Simulation summary

| crystal | symmetry | theory | remark | result |
|---|---|---|---|---|
| FeB-type HfSi | - | PBEsol + Boltzmann transport | the same calculation in r2SCAN missed its lab check | phonon-limited electrical resistivity along a at 373 K 23.5 micro-ohm cm; ρph along the b axis at 373 K 22.6 micro-ohm cm; ρph along the c axis at 373 K 22.6 micro-ohm cm; orientationally averaged phonon-limited resistivity at 373 K 22.9 micro-ohm cm |
| NiAs-type CuSn | - | r2SCAN + Boltzmann transport | this method missed its lab check | phonon-limited electrical resistivity along a at 373 K 6.84 micro-ohm cm; ρph along the c axis at 373 K 9.10 micro-ohm cm; orientationally averaged phonon-limited resistivity at 373 K 7.46 micro-ohm cm |
| AuAl | P21/m | RPBE + Boltzmann transport | the same calculation in r2SCAN missed its lab check | intrinsic (phonon) resistivity ρxx along a at 373 K 24.0 micro-ohm cm; electron–phonon-limited resistivity ρyy(373 K) along b 18.8 micro-ohm cm; electron–phonon-limited resistivity ρzz(373 K) 10.5 micro-ohm cm; ρxz at 373 K (phonon-limited) 1.20 micro-ohm cm; orientationally averaged phonon-limited resistivity at 373 K 15.7 micro-ohm cm |
| CaPt5 | P6/mmm | PBEsol + Boltzmann transport | the same calculation in r2SCAN missed its lab check | phonon-limited electrical resistivity along a at 373 K 25.0 micro-ohm cm; ρph along the c axis at 373 K 16.0 micro-ohm cm; orientationally averaged phonon-limited resistivity at 373 K 21.0 micro-ohm cm |